First-principles data

| crystal | space group | case | theory | remark | result |
|---|---|---|---|---|---|
| second transition state in the aqueous cleavage of the Si-O bond of Si(OH)3-OAs(OH)2 (a cluster model of arsenic-doped oxide) by HF2⁻ | - | 3 further explicit waters, etchant at 1 mol/L, associative path; at this point: H transfer | B3LYP-D4/C-PCM | - | Si–O distance to the leaving group 1.852 Å; magnitude of the imaginary vibrational frequency 237 1/cm |
| Ge monolayer on Si(001)-(2×1), bare except at the reaction site | - | reaction SiHCl2* → SiHCl* + Cl* (decomposition of an adsorbed fragment; the group's Cl moves to a surface Ge atom that is three or more bonds from its site, and its Si atom bonds to a surface Ge atom that is two bonds from its site) at the two atoms of one dimer (Ge-SiHCl2 and Ge-H), A = 2.36 nm² per surface cell | r²SCAN+rVV10 | this method missed its lab check on barriers; a state with two lone dangling bonds may have a lower, spin-polarized form | energy barrier 0.87 eV; barrier for the reverse reaction 0.61 eV |
| Pca2₁ HfO₂ with 6.25% La on cation sites and 3.12% F on anion sites | - | no applied stress, Hf₃₀La₂O₆₂F₂ quasirandom supercell (one configuration), homogeneous reversal via polar-spacer layer interchange | r2SCAN meta-GGA | not checked against measurements | energy barrier to polarisation reversal, ΔEb 57.4 meV per formula unit; energy of the switched state relative to the initial state, with the dopant sites unchanged 31.6 meV per formula unit; half of the polarisation reversal 2P_s along the c-axis 47.1 μC/cm2 |
| Ni3Al | Pm-3m | O trapped at a vacancy of Al | RPBE on rescaled r²SCAN geometries | not checked against measurements; run without spin, though r2SCAN would give the crystal moments | log10 of the vacancy concentration per host atom required to trap 50% of the O at 100 °C -14.9; log10 of the vacancy concentration per host atom required to trap 50% of the O at 400 °C -8.7; log10 of the vacancy concentration per host atom required to trap 50% of the O at 800 °C -5.8 |
| ABC-type thermal ALD of Ru on Ru(0001) (A = Ru(EtCp)2, B = O₂, C = H₂) | - | doses: 10 Pa for 2 s then 100 Pa for 10 s then 100 Pa for 10 s, with 5 s purges | a mean-field microkinetic model on r²SCAN+rVV10//rev-vdW-DF2 (worse than guessing on published processes) | this model missed its lab check; the model has no sink for the precursor's carbon, so any that stays limits growth; no growth of Ru, with solid RuO2 favoured; that may be false, as this functional puts deposition too far uphill | net Ru deposition per ALD cycle at 100 °C 0.00 atoms/nm² |
| amorphous In-Ga-Zn oxide (In:Ga:Zn = 1:3:2) | - | In atom (neighbours O at 2.04, 2.08, 2.08, 2.24 and 2.25 Å; nearest metal Ga at 3.06 Å; 5.02 Å from the defect) at an O vacancy (charge +1; the missing O was bonded to 3 Ga; nearest metals Ga at 1.7 Å, Ga at 1.8 Å, Ga at 1.9 Å, Zn at 3.5 Å and Zn at 3.5 Å) | LAK on r²SCAN geometries | a learned potential made the glass; this form is never the stable one in HSE06 | integrated s spin density within the atom's PAW sphere 0.002 electrons; p spin population ρp inside the atom's PAW sphere 0.001 electrons; l = 2 spin population in the atom's PAW augmentation sphere 0.001 electrons |
| ditungsten carbide (W₂C) | P3̄1m, #162 | W vacancy hopping, self-diffusion, element-rich limits from the pure elements or the onset of spontaneous vacancy formation, other compounds neglected | optB86b-vdW on r²SCAN geometries | the same calculation in r2SCAN missed its lab check; diffusion in real samples may be far faster | Q with thermal equilibrium vacancies (W-rich limit) 4.35 eV; Q with thermal equilibrium vacancies (C-rich limit) 4.27 eV |
| bare C54-TiSi2(001) | - | F atom (bonded to C; F-C 1.35 Å; one of 3 alike) of intact adsorbed hexafluoroacetylacetone (enol), coverage 0.64 per nm² | RPBE ΔSCF on r²SCAN+rVV10 geometries | not checked against measurements; the thin slab distorts; the surface is metastable, as it has a lower form | core-level F 1s binding-energy shift (relative to F bonded to C in gaseous Hhfac, 1.32 Å from its heavy neighbour, after adding the adsorbate-free surface's work function) -2.53 eV |
| dissociation of adsorbed CH₃C(O)CHC(O)CH₂O into adsorbed CH₃C(O)CHC(O)CHO and H on Cu(111) | - | - | RPBE//rev-vdW-DF2 | not checked against measurements | reaction energy E_rxn, non-interacting separate adsorbates 0.54 eV |
| indium incorporated at one Si lattice site 0.4 Å beneath the TaSi₂(101̄2) surface (Si-terminated) | - | - | rev-vdW-DF2 | this method missed its lab check on pure metals | substitution energy E_sub with InH₃ gas minus 3/2 H₂ as the In reservoir and solid Si as the Si reservoir -1.92 eV; seg. energy (ref. like site at depth 4.2 Å, negative favors this site) -1.77 eV |
| Ti₂AlN | P6₃/mmc, #194 | relaxed using the r2SCAN functional | LAK | - | ρλ along the a axis at constant λ 13.2 ×10⁻¹⁶ Ω m²; ρ₀λ product along c (constant mean free path approximation) 14.5 ×10⁻¹⁶ Ω m²; ρ0λ from the directionally averaged conductivity in the constant-mean-free-path approximation 13.6 ×10⁻¹⁶ Ω m² |
| amorphous InGaZnO₄ | - | Zn atom (bonded to 4 O; 3.81 Å from the defect) at an O vacancy (charge +2; the missing O was bonded to 1 Ga and 2 Zn; nearest metals Zn at 2.0 Å, Zn at 2.0 Å, Ga at 2.6 Å, Ga at 2.9 Å and In at 3.7 Å) | r2SCAN meta-GGA | not checked against measurements; a learned potential made the glass; includes a lasting rearrangement of the glass; without the cell's charged background, about 0.2 eV higher per unit of positive charge; with the core hole its sign may differ | Zn 1s binding energy shift without final-state effects, relative to the Zn average in the defect-free film 0.25 eV; change in the atom's initial-state Zn 1s binding energy on introducing the defect -0.26 eV |
| bare NiAl(110) | - | I atom (bonded to Ti, and to Al of the surface; one of 2 alike) of intact adsorbed TiI4, coverage 1.08 per nm² | PBEsol ΔSCF on r²SCAN+rVV10 geometries | not checked against measurements; at best metastable, as a reacted form is lower | core-level I 3d5/2 binding-energy shift (relative to I bonded to Ti in gaseous titanium tetraiodide, after adding the adsorbate-free surface's work function) -1.89 eV |
| gaseous Hf(NMe2)2(NEtMe) | - | name: bis(dimethylamido)(ethylmethylamido)hafnium | ωB97M-V//ωB97X-D3(BJ) | not checked against measurements | ionization energy without geometry relaxation 5.38 eV; IE_ad 5.19 eV |
| MoOCl₃ + Si₂H₆ → MoH(O)Cl₂ + SiH₃SiH₂Cl TS (ligand exchange, gas phase) | - | along the doublet reaction coordinate | ωB97X-D3(BJ) | - | d(Mo–Cl) of the breaking bond 2.43 Å; Mo–Cl Mayer BO (bond being broken) 0.60; d(Si–H) of the breaking bond 1.79 Å; Si–H Mayer BO (bond being broken) 0.35; r(Mo–H) for the bond being formed 1.75 Å; Mayer's bond order for the nascent molybdenum-hydrogen bond 0.58 |
| disilicon dinitride oxide (Si₂ON₂) | Cmc2₁, #36 | Sb_Si defect | HSE06 hybrid DFT | a charge may not be stable; this method missed its lab check on levels | PL FWHM (300 K, electron capture, initial charge 0) 0.81 eV |
| shorted FeCAP made of (001)-oriented Pca21 Hf₀.₅Zr₀.₅O₂ and W(110) electrodes | - | 8 cation planes thick, ordered alloy, bcc W strained to fit the film, abrupt single-domain model, polarization counted from cubic fluorite, with Al in place of all the outermost cations and 1/2 O removed for each outermost cation at its top interface | PBEsol on r²SCAN+rVV10 geometries | not checked against measurements; such voltages were far off in lab checks, mostly with the wrong sign | Vbi at D = 0 (top electron barrier minus bottom) 0.16 V |
| H-covered Si(001)-2×1 | - | band of the Si-B stretch of BH2 bonded to two Si (mixed with the motion of the slab's own bonds; the lower in wavenumber of 2 such; one mode per cell) at the reacting site after the step BH3(g) + H* → BH2* + H2(g) (at a surface Si atom), 2.4 nm² cell | r²SCAN+rVV10 | the product may have lower forms | wave number (harmonic) 474 1/cm; harmonic wavenumber after deuteration (H → D) 452 1/cm |
| Pca2₁ Hf₀.₅Zr₀.₅O₂ with 3.12% C on the cation sites | - | zero stress, single Zr₁₆Hf₁₅CO₆₄ SQS, lowest-energy unconstrained switching path found, 32 f.u. reversed | HSE06 on r²SCAN+rVV10 geometries | - | calculated electronic band gap (at the transition state) 5.75 eV |
| pseudomorphic Pt on 1L-WS₂ | - | - | r²SCAN+rVV10 | - | ε = (a∥ − a0)/a0, with a0 from the film's own fcc (111) 14.2 % |
| CH₂CHCH₂/Ir(111) | - | in-plane cell area 1.03 nm² | rev-vdW-DF2 | lies above a mixture of thinner and denser layers in rev-vdW-DF2 | work function of the adsorbate-covered surface at 5.8 per nm² 4.13 eV; average net Bader charge on each adsorbate at 5.8 nm^-2 -0.20 e |
| missing copper atom on the C2/m CuAl(201̄) surface terminated by both aluminum and copper | - | ideal cut, cell with β = 125° | r²SCAN + transition-state theory with r²SCAN vibrations | this method missed its lab check on pure metals' adatoms; a lower path may exist; a lower form of the defect may exist; another, rearranged cut of this plane is lower; this ideal face wouldn't be stable in equilibrium | decimal logarithm of the defect diffusivity in cm²/s for surface migration along [01̄0] at 300 °C -13.3; log10(δD_s / cm³ s⁻¹) at 100 °C along [01̄0], stoichiometric crystal -31.0; log10(δD_s / cm³ s⁻¹) at 300 °C along [01̄0], stoichiometric crystal -23.3; log10(δD_s / cm³ s⁻¹) at 400 °C along [01̄0], stoichiometric crystal -21.1 |
| a-SiO₂ with an OH site density of 4.1 sites/nm² | - | tetrakis(tert-butoxo)hafnium adsorbed on a full inhibitor layer of acetic acid (bound by AcOH + OH* → C2H3O2* + H2O; 3.4 per nm²), A = 1.45 nm² per cell | optB88-vdW//r²SCAN+rVV10 | not checked against measurements; one patch of a glass that a learned potential made; the slab has a lower form | adsorption energy of the intact molecule, negative when bound -1.58 eV |
| TaPd | P4/nmm, #129 | relaxed using the r2SCAN functional | HSE06 + Boltzmann transport with a constant relaxation time | the same calculation in r2SCAN missed its lab check on Hall coefficients for a constant mean free path; a component's sign depends on the scattering that is assumed; so anisotropic that a polycrystal's value can lie far from the mean | normal Hall coefficient at 295 K (low field along a, negative for n-type conduction) 1.51 ×10⁻¹⁰ m³/C; low-field ordinary RH (295 K, H ∥ c) 0.178 ×10⁻¹⁰ m³/C; ordinary RH at 295 K (low-field limit, directional average, negative if electron-like) 1.07 ×10⁻¹⁰ m³/C |
| gaseous Mo(iPrCp) | - | name: (isopropylcyclopentadienyl)molybdenum | binary-encounter-Bethe (BEB) theory on Hartree-Fock orbitals with an ωB97M-V threshold | not checked against measurements; Hartree-Fock's electronic state may differ from DFT's | electron-impact total ionization cross section (TICS) at 50 eV 23.1 Å²; electron-impact total ionization cross section (TICS) at 70 eV 24.1 Å²; electron-impact total ionization cross section (TICS) at 100 eV 23.3 Å²; electron-impact total ionization cross section (TICS) at 200 eV 18.3 Å²; electron-impact total ionization cross section (TICS) at 500 eV 10.7 Å²; electron-impact total ionization cross section (TICS) at 1000 eV 6.46 Å² |
| gas-phase reaction between SiH₂Cl₂ and SiH₂ yielding the insertion product SiH₂ClSiH₂Cl | - | - | ωB97M-V//ωB97X-D3(BJ) | - | 298 K reaction enthalpy -208.0 kJ mol⁻¹; molar Gibbs energy change on reaction at 100 °C and a pressure of 1 bar -150.6 kJ mol⁻¹; molar Gibbs energy change on reaction at 200 °C and a pressure of 1 bar -134.6 kJ mol⁻¹; molar Gibbs energy change on reaction at 300 °C and a pressure of 1 bar -118.7 kJ mol⁻¹; molar Gibbs energy change on reaction at 400 °C and a pressure of 1 bar -102.8 kJ mol⁻¹ |
| a regular Si atom (as a self-trapping site) near the interface of monoclinic HfO2(001) on amorphous SiO2 | - | 0.6 Å into the amorphous SiO2 from interface 1, at a site bonded to 4 O | TASK | one site in one model; includes a wider rearrangement of the stack; the carrier is trapped on other atoms nearby; the same calculation in HSE06 missed its lab check | effective U for charge state -1 -0.80 eV |
| polar orthorhombic hafnium oxide | Pca2₁, #29 | V_O-V_O complex, charge -1, spin 1/2, on the O site with 4 Hf at a mean 2.18 Å and the O site with 4 Hf at a mean 2.18 Å, about C1 symmetry, nucleus: Hf with 7 O at 2.03 to 2.26 Å, 3.48 Å from the atom with the most spin | PBEsol on HSE06 geometries | hardly checked against measurements for such a metal; this charge is never the stable one; the electron may be partly the host's own; the orbital term is left out, and may be large; the isotropic part lacks core polarization | ¹⁷⁷Hf Fermi contact hyperfine interaction 13.3 MHz; dipolar ¹⁷⁷Hf hyperfine coupling constant T (A∥ = a_iso + 2T) -0.49 MHz |
| gas-phase dissociation RuCpMe(CO)2 → RuCp(CO)2 + CH3 | - | - | PBE0-D3(BJ)//ωB97X-D3(BJ) | not checked against measurements | BDE at 0 K 2.27 eV |
| Y in place of Hf paired with a vacancy of O at the 180° domain wall on (110) in polar orthorhombic (Pca21) Hf0.5Zr0.5O2 | - | with the tetragonal pattern reversed and the polar layers in register, cations ordered in planes that alternate along c, charge +1, defect at (0, 0, 0) and (0.25, -0.25, -0.25) of the non-polar parent's cell, 3-fold O site, one defect per 74 Å² of wall | LDA on r²SCAN+rVV10 geometries | not checked against measurements; the defect changes its form as the wall passes; a layer can be half reversed, so the wall's places are only nominal; the wall slides freely from some places; the wall is held partway through a step, so it depends on the defects' spacing; uncorrected for its images' field, which can attract the wall | Eb to the domain wall (positive if attractive) 0.671 eV |
| a-TiO₂ with an OH site density of 4.1 sites/nm² | - | reaction MoO2Cl2 → MoO2Cl* + Cl*, A = 1.46 nm² per cell | HSE06-D3(BJ)//r²SCAN+rVV10 | r2SCAN+rVV10 missed its lab check on barriers; one patch of a glass that a learned potential made | surface reaction barrier starting from the adsorbed state 0.58 eV; ETS relative to the separated reactants -0.84 eV |
| the aqueous cleavage of the In-P bond of In(OH)2(H2O)-PH2 (a cluster model of InP) by acetic acid | - | 3 further explicit waters, etchant at 1 mol/L, a path on which the metal first binds the new group | ωB97M-V/SMD//B3LYP-D4 | this method missed its lab check; the change with temperature is unreliable; the metal has fewer neighbors than in many solids, so may react far more easily than its film; the metal may hold too few waters; ωB97M-V's barriers on metals are below measured ones | Gibbs free energy barrier at 80 °C (largest rise from the reactants or any preceding minimum) 102.2 kJ mol⁻¹; log10 of the per-bond transition state theory rate in s⁻¹ at 80 °C in 1 M etchant -2.3 |